Simulation summary

Task: estimate the HSE06 result for manganese aluminum in Pm-3m (ε_biax = +2.4% in the (001) plane) (remark: doubtful).
Answer: energy relative to the unstrained cell 3.340 meV/atom and mean in-plane stress, positive in tension 1.717 GPa

Task: estimate the PBEsol result for Ni3Si4 in C2/m (+2.4% biaxial strain in the (010) plane).
Answer: energy relative to the unstrained cell 11.83 meV/atom and mean in-plane stress, positive in tension 5.918 GPa

Task: estimate the PET-OMat-S (machine-learned potential) result for Cu3AsTe4 in Pmn21 (+1.5% biaxial strain in the (001) plane, other dimensions held).
Answer: energy relative to the unstrained cell 4.291 meV/atom and mean in-plane stress, positive in tension 1.638 GPa

Task: estimate the PET-MAD-S 1.6 (machine-learned potential) result for In5AlGa2PAs7 in Pm (-3% biaxial strain in the (100) plane).
Answer: energy relative to the unstrained cell 17.78 meV/atom and mean in-plane stress, positive in tension -3.779 GPa

Q: What does MACE-MPA-0 (machine-learned potential) give for delafossite PdCoO₂ ([1-100], [0001] shear strain component = +3.6%)?
A: The energy relative to the unstrained cell is 0.784 meV/atom and the shear stress is 0.644 GPa.

Q: What does CHGNet 0.3.0+D3(BJ) (machine-learned potential) give for selenium(IV) oxide in Pmc2₁ (ε_biax = +1% in the (010) plane) (remark: doubtful: it relaxed to a cell whose proportions differ from the given one's by over 8%)?
A: The energy relative to the unstrained cell is 1.068 meV/atom and the mean in-plane stress, positive in tension is 0.562 GPa.

Task: estimate the rigid-ion Morse (force field) result for Ruddlesden-Popper distrontium titanate (ε_biax = +0.5% in the (001) plane).
Answer: energy relative to the unstrained cell 0.409 meV/atom and mean in-plane stress, positive in tension 0.933 GPa

Task: estimate the PBEsol result for SrAg3Al2 in P6/mmm (+3% uniaxial strain along [0001], other dimensions held) (remark: doubtful).
Answer: energy relative to the unstrained cell 7.776 meV/atom